ωB97X-D3(BJ) gives gaseous BCl3(thf) (name: trichloro(tetrahydrofuran)boron) a zero-point energy of 3.516 eV.

ωB97X-D3(BJ) gives gaseous ZrCl4⁺ (doublet, cation of: zirconium tetrachloride) a zero-point energy of 0.133 eV, a lowest harmonic wavenumber ν̃_min of 57 1/cm and a maximum harmonic vibrational wavenumber of 495 1/cm.

ωB97X-D3(BJ) gives gaseous RuH(PF3)2⁺ (singlet, cation of: hydridobis(trifluorophosphine)ruthenium) a zero-point energy of 0.862 eV.

ωB97X-D3(BJ) gives gaseous Nb(NtBu)Cl2⁻ (triplet, anion of: (tert-butylimido)dichloroniobium) (remark: a ground state's spin is unsure) a zero-point energy of 3.486 eV.